First-principles data

## amorphous HfO<sub>2</sub> with 6.7 OH per 100 Å² of surface, reaction FC6H4NH2 → FC6H4NH2* (which only swaps a proton with the surface), 1.19 nm² cell
r2SCAN+rVV10 results
remark: one patch of a glass that a learned potential made; other bonds change too; the step only swaps a proton, and leaves the molecule whole
H-O distance of the bond formed in the reaction, in the product geometry: 0.96 angstrom
N-Hf distance of the bond formed in the reaction, in the product geometry: 2.46 angstrom

## α-cristobalite SiO<sub>2</sub>(101) surface with a single-silanol density of 4.9 nm⁻², reaction O-H* + MoOCl4 → O-MoCl4(OH)* (addition across a double bond), 1.63 nm² cell
r2SCAN+rVV10 results
H–O distance for the bond formed in the reaction, in the product: 1.01 angstrom
Mo–O distance for the bond formed in the reaction, in the product: 1.87 angstrom

## amorphous Al<sub>2</sub>O<sub>3</sub> with 7.2 OH per 100 Å² of surface, reaction APTES → C9H22NO3Si* + H* (by N-H scission; APTES = (3-aminopropyl)triethoxysilane), 1.11 nm² cell
r2SCAN+rVV10 results
remark: one patch of a glass that a learned potential made; the slab has a lower form
H-O distance of the bond formed in the reaction, in the product geometry: 0.98 angstrom
N-Al distance of the bond formed in the reaction, in the product geometry: 1.80 angstrom